Computed values

At the RPBE//r2SCAN+rVV10 level, initially bare α-Al2O3(1-102), after replacing 4.1 O per nm² by 2 F each (1.22 nm² cell) (remark: a rebuilt layer, which a real surface needn't reach) shows a shift of the vacuum level from the unmodified surface (against the potential deep in the slab) of 1.54 eV.

According to r2SCAN+rVV10, the band of the wag of NH2 bonded to Hf and Si (mixed with the twist of NH2 bonded to Hf and Si; the highest in wavenumber of 3 such; one mode per cell) at the reacting site after the step N-H* + HfCl4 → N-HfCl3* + HCl on β-Si₃N₄(0001) covered with NH₂ (6.0 nm⁻²) and NH (6.0 nm⁻²) (slab model with a cell area of 1.5 nm²) (remark: not checked against measurements; the product may have lower forms) has an infrared intensity (per cell, field normal to the surface) of 33 km/mol.